Simulation summary

## Hf0.7Ti0.3O2 in contact with Si3Ge
DFT (r2SCAN) results
remark: a learned potential made the glass; this method failed its lab check
insulator mass density ρ: 7.440 g/cc
ε∞ of the gate dielectric: 4.368

## SiZrO4 in contact with Si
DFT (r2SCAN) results
remark: a learned potential made the glass; this method failed its lab check
insulator mass density ρ: 3.390 g/cc
ε∞ of the gate dielectric: 2.972

## Ta0.9Be0.1O2.35 in contact with monolayer MoS2
DFT (r2SCAN) results
remark: a learned potential made the glass; this method failed its lab check
insulator mass density ρ: 6.689 g/cc
ε∞ of the gate dielectric: 3.859

## amorphous B2O3 on SiGe
DFT (r2SCAN) results
remark: a learned potential made the glass; this method failed its lab check
insulator mass density ρ: 1.553 g/cc
ε∞ of the gate dielectric: 1.930

## amorphous Ga0.7Ti0.3O1.65 on InGaAs2
DFT (r2SCAN) results
remark: a learned potential made the glass; this method failed its lab check
insulator mass density ρ: 4.317 g/cc
ε∞ of the gate dielectric: 3.647

## Ho0.7Ta0.3O1.8 in contact with 4H-SiC
DFT (r2SCAN) results
remark: a learned potential made the glass
insulator mass density ρ: 8.440 g/cc
ε∞ of the gate dielectric: 3.940

## Y0.7P0.3O1.8 in contact with SiGe
DFT (r2SCAN) results
remark: a learned potential made the glass; this method failed its lab check
insulator mass density ρ: 4.245 g/cc
ε∞ of the gate dielectric: 3.169

## Zr0.7La0.3O1.13N0.48 in contact with 4H-SiC
DFT (r2SCAN) results
remark: a learned potential made the glass
insulator mass density ρ: 5.492 g/cc
ε∞ of the gate dielectric: 5.115

## Mg0.5Zn0.5O0.73N0.18 in contact with 4H-SiC
DFT (r2SCAN) results
remark: a learned potential made the glass
insulator mass density ρ: 4.023 g/cc
ε∞ of the gate dielectric: 3.983

## Al2Ti2O7 in contact with Si
DFT (r2SCAN) results
remark: a learned potential made the glass; this method failed its lab check
insulator mass density ρ: 3.139 g/cc
ε∞ of the gate dielectric: 3.646

## amorphous Zr0.8Dy0.2O1.9 on InGaAs2
DFT (r2SCAN) results
remark: a learned potential made the glass; this method failed its lab check
insulator mass density ρ: 6.002 g/cc
ε∞ of the gate dielectric: 4.476

## La0.5Si0.5O1.07N0.46 in contact with GaN
DFT (r2SCAN) results
remark: a learned potential made the glass
insulator mass density ρ: 4.672 g/cc
ε∞ of the gate dielectric: 3.770

## Hf0.7Ta0.3O1.31N0.56 in contact with monolayer MoS2
DFT (r2SCAN) results
remark: a learned potential made the glass; this method failed its lab check
insulator mass density ρ: 9.313 g/cc
ε∞ of the gate dielectric: 5.292

## Lu2Zr2O7 in contact with GaN
DFT (r2SCAN) results
remark: a learned potential made the glass
insulator mass density ρ: 7.230 g/cc
ε∞ of the gate dielectric: 4.061

## amorphous B2Ti2O7 on GaN
DFT (r2SCAN) results
remark: a learned potential made the glass
insulator mass density ρ: 2.398 g/cc
ε∞ of the gate dielectric: 3.129

## SiO1.71N0.19 in contact with GaN
DFT (r2SCAN) results
remark: a learned potential made the glass
insulator mass density ρ: 2.292 g/cc
ε∞ of the gate dielectric: 2.270

## B0.9P0.1O1.6 in contact with Si
DFT (r2SCAN) results
remark: a learned potential made the glass; this method failed its lab check
insulator mass density ρ: 1.589 g/cc
ε∞ of the gate dielectric: 1.922

## amorphous Hf0.8Si0.2O2 on SiGe
DFT (r2SCAN) results
remark: a learned potential made the glass; this method failed its lab check
insulator mass density ρ: 7.285 g/cc
ε∞ of the gate dielectric: 3.510

## amorphous B0.7Sc0.3O0.91N0.39 on GaN
DFT (r2SCAN) results
remark: a learned potential made the glass
insulator mass density ρ: 2.349 g/cc
ε∞ of the gate dielectric: 3.078

## Hf0.7Ta0.3O2.15 in contact with 4H-SiC
DFT (r2SCAN) results
remark: a learned potential made the glass
insulator mass density ρ: 8.324 g/cc
ε∞ of the gate dielectric: 4.123

## Si0.9Y0.1O1.67N0.19 in contact with GaN
DFT (r2SCAN) results
remark: a learned potential made the glass
insulator mass density ρ: 2.515 g/cc
ε∞ of the gate dielectric: 2.402

## amorphous Zn0.6Zr0.4O1.4 on 4H-SiC
DFT (r2SCAN) results
remark: a learned potential made the glass
insulator mass density ρ: 5.322 g/cc
ε∞ of the gate dielectric: 4.127

## Al0.6Ta0.4O1.38N0.35 in contact with GaN
DFT (r2SCAN) results
remark: a learned potential made the glass
insulator mass density ρ: 5.490 g/cc
ε∞ of the gate dielectric: 3.770

## Al0.6Ga0.4O0.91N0.39 in contact with GaN
DFT (r2SCAN) results
remark: a learned potential made the glass
insulator mass density ρ: 3.879 g/cc
ε∞ of the gate dielectric: 3.524

## MgO in contact with GaSb
DFT (r2SCAN) results
remark: a learned potential made the glass; this method failed its lab check
insulator mass density ρ: 2.906 g/cc
ε∞ of the gate dielectric: 2.899

## Al2Ti2O7 in contact with monolayer WS2
DFT (r2SCAN) results
remark: a learned potential made the glass; this method failed its lab check
insulator mass density ρ: 3.139 g/cc
ε∞ of the gate dielectric: 3.646

## Si0.6La0.4O1.8 in contact with monolayer MoTe2
DFT (r2SCAN) results
remark: a learned potential made the glass; this method failed its lab check
insulator mass density ρ: 4.076 g/cc
ε∞ of the gate dielectric: 2.962

## amorphous Zr0.7Y0.3O1.85 on GaN
DFT (r2SCAN) results
remark: a learned potential made the glass
insulator mass density ρ: 5.162 g/cc
ε∞ of the gate dielectric: 4.233

## La0.7Ta0.3O1.8 in contact with GaN
DFT (r2SCAN) results
remark: a learned potential made the glass
insulator mass density ρ: 6.672 g/cc
ε∞ of the gate dielectric: 4.055

## Lu0.9Si0.1O1.55 in contact with GaN
DFT (r2SCAN) results
remark: a learned potential made the glass
insulator mass density ρ: 8.596 g/cc
ε∞ of the gate dielectric: 3.506

## P0.9Tb0.1O2.4 in contact with GaN
DFT (r2SCAN) results
remark: a learned potential made the glass
insulator mass density ρ: 2.258 g/cc
ε∞ of the gate dielectric: 2.061

## Zr0.6Si0.4O2 in contact with 4H-SiC
DFT (r2SCAN) results
remark: a learned potential made the glass
insulator mass density ρ: 3.829 g/cc
ε∞ of the gate dielectric: 3.316